Calculated properties

Crystal, Space group, Case, Method, Remark, Result
CuIn3Pd4, #123, cell parameters taken from Pd4CuAl3, PBEsol, -, "phonon resistivity ρ_ph perpendicular to c at T = 300 K 4.515 μΩ-cm; ρ_c (phonon-limited, 300 K) 5.553 μΩ-cm; electron-phonon coupling strength λ 0.214; electronic MFP λ_e (T = 300 K) 24.40 nm"
S3SeZr2, #6, -, HSE06, -, electron band mass 0.61 m_0
BaRuP, P4/nmm, -, r2SCAN, -, "phonon resistivity ρ_ph perpendicular to c at T = 300 K 39.78 μΩ-cm; ρ_c (phonon-limited, 300 K) 70.88 μΩ-cm; electron-phonon coupling strength λ 0.248; electronic MFP λ_e (T = 300 K) 7.722 nm"
GaIr2Mg, #123, -, HSE06, -, volume per atom 14.0 Å3/atom
AlCrNiTi, #216, under uniaxial strain of +2.4% in the [001] direction, LAK, -, calculated E_gap 0.30 eV
AlCaGe2In, #156, -, PBEsol, -, volume per atom 22.8 Å3/atom
Au2CuSiTe4, I-4, -, TASK, -, density of electronic states g(E) within roughly 0.2 eV on either side of the Fermi level 0.515 states/eV per atom
Ba3Ca2Eu3Mg4, #139, -, rVV10+U, not the ground state, density of electronic states g(E) within roughly 0.4 eV on either side of the Fermi level 1.086 states/eV per atom; spin polarization P close to the Fermi level 4.26 %; maximum local spin moment 6.767 μ_B
Ba2SrCaSe4, Cmmm, -, HSE06, -, calculated E_gap 2.89 eV
Fe7NiN2, I4/mmm, -, MS0, -, net magnetization 1.88 Bohr magnetons per atom
Al3Bi2GaP2, #5, -, mBEEF, doubtful, electron band mass 0.09 m_0
NbAlCo4, F-43m, -, WC, -, density of electronic states g(E) within roughly 0.2 eV on either side of the Fermi level 1.228 states/eV per atom; maximum local spin moment 0.001 μ_B
CGe3Sn2, #44, -, PBEsol, -, ΔE_f 0.41 eV per atom
Sc2SbS, P-6m2, -, PBEsol, -, volume per atom 21.1 Å3/atom
HfW2N, P4/nmm, -, HSE06, -, volume per atom 13.8 Å3/atom
B2CoFe, #44, -, PBEsol, -, volume per atom 8.3 Å3/atom
Bi2Ge2Se5, #160, -, r2SCAN+rVV10, doubtful: the gap is so narrow that the bands may be crossed or inverted, calculated E_gap 0.13 eV
PZn7, #225, -, BLYP, -, volume per atom 16.7 Å3/atom
SSnTe7Zr3, #156, -, M06-SX, -, density of electronic states g(E) within roughly 0.4 eV on either side of the Fermi level 0.128 states/eV per atom
Cd5SeTe4, #160, cell parameters taken from Hg5SeTe4, PBEsol, without LO-TO splitting, highest phonon wavenumber at q = 0 (without LO–TO splitting) 179 cm-1
Ba2FeLuO6, #225, -, LAK, not the ground state, net magnetization 0.30 Bohr magnetons per atom
Mg2SeTe, #122, +1.2% equibiaxial strain in (001), r2SCAN, -, frequency of the lowest Γ-point optical mode (negative values denote imaginary frequencies) 69.56 cm-1; average high-frequency dielectric constant 4.668; zero-frequency electronic refractive index (directional average) 2.160; double refraction (n_e − n_o) -0.005
AlBa2O5Y, #74, -, r2SCAN, -, ΔE_f -3.33 eV per atom
HfTi3Pd2, P4mm, -, OFR2, -, density of electronic states g(E) within roughly 0.2 eV on either side of the Fermi level 0.663 states/eV per atom
Li5CdCu4, Cmmm, -, LDA, -, ΔE_f -0.04 eV per atom
Al2GaAsP2, I-4m2, -, r2SCAN, -, volume per atom 21.2 Å3/atom
Al2IrV, #123, -, r2SCAN, -, density of electronic states g(E) within roughly 0.2 eV on either side of the Fermi level 0.693 states/eV per atom; average v_F 3.965 10⁵ m/s; ħω_p (directional average) 4.994 eV; ab-plane unscreened plasma frequency 5.686 eV; intraband plasma energy for polarisation parallel to the c axis 3.186 eV; ρ_0λ averaged over transport directions 10.09 10⁻¹⁶ Ω m²
Fe3Ge2Mo3, #155, -, PBEsol, doubtful: two programs disagree under PBEsol, net magnetization 0.42 Bohr magnetons per atom
tetragonal PdO, P42/mmc, -, PBEsol+DMFT, -, highest long-lived on-site d-electron moment in the paramagnetic (PM) phase 0.048 μ_B; largest equal-time local magnetic moment of any d shell 0.859 μ_B; quasiparticle mass enhancement 1/Z 1.185
S4Sc4SeTe, #12, -, HSE06, -, ΔE_f -1.99 eV per atom
In2PtAg, P4/mmm, -, r2SCAN, -, volume per atom 18.6 Å3/atom
RaSrF2, R-3m, -, PET-MAD-S 1.6 (machine-learned potential), -, bulk modulus K 39 GPa